DFT results

r2SCAN gives monoclinic C1 Hf6 N5 (#12) a G of 177 GPa and an elastic modulus (E) of 436 GPa.
r2SCAN gives Ag6TlTe2 (P4/mmm) a G of 9 GPa and an elastic modulus (E) of 26 GPa.
r2SCAN gives monoclinic calcium hafnium oxide Ca4Hf4O11 (#6) a G of 90 GPa and an elastic modulus (E) of 225 GPa.
r2SCAN gives cubic magnesium zirconium nitride MgZr3N (#221) a G of 70 GPa and an elastic modulus (E) of 178 GPa.
r2SCAN predicts that cubic Hf-Tc-Co compound Hf2TcCo (#225) has a G of 90 GPa and an elastic modulus (E) of 231 GPa.
r²SCAN+U gives hausmannite (trimanganese tetroxide) a G of 50 GPa and an elastic modulus (E) of 133 GPa.
PBEsol gives triclinic B16 Cu1 O48 Sr7 Zr8 (#1) a G of 43 GPa and an elastic modulus (E) of 113 GPa.
r2SCAN gives tetragonal Ag2 B1 Ga1 S4 (#82) a G of 22 GPa and an elastic modulus (E) of 59 GPa.
r2SCAN predicts that rhombohedral Tb-Co-Ni compound Tb2Co2Ni15 (#166) has a G of 89 GPa and an elastic modulus (E) of 228 GPa.
r2SCAN gives rhombohedral sodium platinum indium oxide Na3PtIn3O8 (#166) a G of 55 GPa and an elastic modulus (E) of 139 GPa.
r2SCAN gives tetragonal S4 Sc5 Si1 (#87) a G of 64 GPa and an elastic modulus (E) of 157 GPa.
PBEsol gives Y4IrIn (F-43m) a G of 33 GPa and an elastic modulus (E) of 85 GPa.